DFT results

Task: estimate the SevenNet-0 (machine-learned potential) result for the point defect Hf_Zr in Nb3ZrC2N2 (space group P4/mmm, tetragonal) (1 in 4).
Answer: substitution energy -0.4 eV

Q: What does r2SCAN give for the (110) surface of D03 Ta3W (space group Fm-3m) (6.9 Å film)?
A: The mean nearest-neighbour distance is 2.768 angstrom, the vertical distance between the film's topmost and bottommost nuclei is 4.641 angstrom and the shortest interatomic distance d_min is 2.731 angstrom.

Task: estimate the PBEsol result for a thin film exposing the (10-10) face of Sn2Ir2Mg (about 12 Å thick (on the ordered crystal's own axes), with Pt for the outermost Ir).
Answer: density of states within about 0.2 eV of the Fermi energy 0.419 states/eV per atom

Q: What does LDA give for the neutral point defect Vac_As in NiCa6As2 (space group P-62m, hexagonal) (27-atom cell)?
A: The density of states within about 0.4 eV of the Fermi energy is 0.550 states/eV per atom.